{"formula": "wurtzite InSb", "sg": "P63mc", "case": "(10-10) surface, 4.0 Å film", "experiment": "InSb (F-43m): ionisation energy 4.8 eV (sum of gap and electron affinity)", "xc": "WC", "E_vac − E_VBM [eV]": 4.75}
{"formula": "(10-10) hexagonal lithium phosphide surface", "case": "10.9 Å film", "xc": "PBEsol", "E_vac − E_VBM [eV]": 3.81}